{"compound": "U2KSe6", "space_group": "Immm, No. 71", "method": "HISS", "remark": "doubtful: the k-mesh, or the interpolation on it, may be too coarse", "net moment [μB per atom]": 0.4}
{"compound": "HfCr2N", "space_group": "Amm2", "method": "HSE", "remark": "doubtful", "net moment [μB per atom]": 0.2}
{"compound": "In2Ni5Co", "space_group": "I4/mmm, No. 139", "method": "PBEsol+SOC", "net moment [μB per atom]": 0.3}
{"compound": "Ga2ZnIr2Co2Fe", "space_group": "P4mm, No. 99", "method": "GGA-PBEsol", "net moment [μB per atom]": 0.6}